With DFT-LDA, we obtain for ZrSrO₂Se [P4/mmm, #123] a mean atomic volume of 18.1 A^3/atom. With DFT (PBE), we obtain for PtRu₅NbTa [Pmm2, #25] (-3% equibiaxial strain in (001)) a mean atomic volume of 14.5 A^3/atom. With DFT (PBEsol), we obtain for Sc₄ZnCdO₈ [F4̄3m, #216] a mean atomic volume of 12.4 A^3/atom. With DFT-LDA, we obtain for MoWFe2Ga4Ge4 [I-42m] a mean atomic volume of 15.2 A^3/atom.